When Co3 cluster on Ta(110) (lowest in energy among the flat-lying isomers) is calculated with r2SCAN+rVV10, the smallest Co-Co separation within the cluster is 2.51 Å, the distance to the nearest surface Ta atom is 2.45 Å, the sum of the Bader charges of the cluster atoms is -1.40 e, the net spin magnetization of the cluster by Hirshfeld partitioning is 5.0 μ_B and the adhesion energy relative to the free cluster frozen in its supported geometry (positive = bound) is 10.60 eV.
When cobalt cluster (n = 2) on a bare RuO₂(110) substrate (lowest in energy among the flat-lying isomers) is calculated with PBEsol (remark: the slab's magnetism may be an artefact), the smallest Co-Co separation within the cluster is 2.41 Å, the distance to the nearest surface O atom is 1.90 Å, the sum of the Bader charges of the cluster atoms is 1.23 e, the net spin magnetization of the cluster by Hirshfeld partitioning is 4.0 μ_B and the adhesion energy relative to the free cluster frozen in its supported geometry (positive = bound) is 6.18 eV.
We ran r2SCAN+rVV10 on cobalt cluster (n = 5) on a bare MgO(100) substrate (lowest in energy among the flat-lying isomers) (remark: the flat form isn't level) and found that its smallest Co-Co separation within the cluster is 2.20 Å, its distance to the nearest surface O atom is 1.96 Å, its sum of the Bader charges of the cluster atoms is -0.31 e, its net spin magnetization of the cluster by Hirshfeld partitioning is 10.9 μ_B and its adhesion energy relative to the free cluster frozen in its supported geometry (positive = bound) is 3.82 eV.
When Co_3 cluster on uncovered β-Mo₂N(001) (lowest in energy among the flat-lying isomers) is calculated with PBEsol (remark: its magnetic state differs between methods), the smallest Co-Co separation within the cluster is 2.41 Å, the distance to the nearest surface N atom is 1.74 Å, the sum of the Bader charges of the cluster atoms is -0.82 e, the net spin magnetization of the cluster by Hirshfeld partitioning is 1.5 μ_B and the adhesion energy relative to the free cluster frozen in its supported geometry (positive = bound) is 10.08 eV.
When Co5 cluster on Ti(0001) (lowest in energy among the flat-lying isomers) is calculated with PBEsol (remark: the program warned about an electronic state; the slab's magnetism may be an artefact; its magnetic state differs between methods), the smallest Co-Co separation within the cluster is 2.49 Å, the distance to the nearest surface Ti atom is 2.17 Å, the net spin magnetization of the cluster by Hirshfeld partitioning is 0.0 μ_B and the adhesion energy relative to the free cluster frozen in its supported geometry (positive = bound) is 21.29 eV.
When Co_6 cluster on monolayer MoSe₂ (lowest-energy non-flat-lying structure) is calculated with r2SCAN+rVV10, the smallest Co-Co separation within the cluster is 2.32 Å, the distance to the nearest surface Se atom is 2.25 Å, the sum of the Bader charges of the cluster atoms is 0.86 e, the net spin magnetization of the cluster by Hirshfeld partitioning is 11.9 μ_B and the adhesion energy relative to the free cluster frozen in its supported geometry (positive = bound) is 3.86 eV.
We ran r2SCAN+rVV10 on a 3-atom Co cluster on bare Ge(100), with buckled dimers (p(2×2)) (lowest form found, including any reaction with the surface) (remark: may include a change of the surface itself; an atom lies within the surface; it reacts with the surface, and a lower structure may well be missing) and found that its smallest Co-Co separation within the cluster is 2.56 Å, its distance to the nearest surface Ge atom is 2.17 Å, its sum of the Bader charges of the cluster atoms is -0.44 e, its net spin magnetization of the cluster by Hirshfeld partitioning is 1.0 μ_B and its adhesion energy relative to the free cluster frozen in its supported geometry (positive = bound) is 8.65 eV.
When Co_2 cluster on uncovered β-Si₃N₄(0001) (lowest in energy among the flat-lying isomers) is calculated with r2SCAN+rVV10 (remark: the surface is metastable, as it has a lower form), the smallest Co-Co separation within the cluster is 2.38 Å, the distance to the nearest surface N atom is 1.84 Å, the sum of the Bader charges of the cluster atoms is 0.97 e, the net spin magnetization of the cluster by Hirshfeld partitioning is 4.1 μ_B and the adhesion energy relative to the free cluster frozen in its supported geometry (positive = bound) is 6.90 eV.
When Co2 on θ-TaN(0001) terminated by a full NH layer in place of the next N (lowest in energy among the flat-lying isomers) is calculated with PBEsol (remark: an idealized termination), the smallest Co-Co separation within the cluster is 2.17 Å, the distance to the nearest surface N atom is 1.89 Å, the sum of the Bader charges of the cluster atoms is 0.91 e, the net spin magnetization of the cluster by Hirshfeld partitioning is 3.9 μ_B and the adhesion energy relative to the free cluster frozen in its supported geometry (positive = bound) is 2.86 eV.
We ran r2SCAN+rVV10 on a 6-atom Co cluster on graphene (lowest flat-lying form) and found that its smallest Co-Co separation within the cluster is 2.29 Å, its distance to the nearest surface C atom is 2.03 Å, its sum of the Bader charges of the cluster atoms is 1.49 e, its net spin magnetization of the cluster by Hirshfeld partitioning is 11.1 μ_B and its adhesion energy relative to the free cluster frozen in its supported geometry (positive = bound) is 1.15 eV.
When 2-atom Co cluster on α-SiO₂(101) (cristobalite) with a surface F density of 4.9 nm⁻² (lowest-energy non-flat-lying structure) is calculated with r2SCAN+rVV10, the smallest Co-Co separation within the cluster is 2.16 Å, the distance to the nearest surface O atom is 2.20 Å, the sum of the Bader charges of the cluster atoms is 0.11 e, the net spin magnetization of the cluster by Hirshfeld partitioning is 4.0 μ_B and the adhesion energy relative to the free cluster frozen in its supported geometry (positive = bound) is 0.55 eV.
We ran r2SCAN+rVV10 on a 2-atom Co cluster adsorbed on F-passivated Si(100)-2×1, one F bonded to every dimer atom (lowest-energy motif found, surface reactions not excluded) (remark: an atom lies within the surface; it reacts with the surface, and a lower structure may well be missing) and found that its smallest Co-Co separation within the cluster is 2.45 Å, its distance to the nearest surface Si atom is 2.17 Å, its net spin magnetization of the cluster by Hirshfeld partitioning is 1.3 μ_B and its adhesion energy relative to the free cluster frozen in its supported geometry (positive = bound) is 5.91 eV.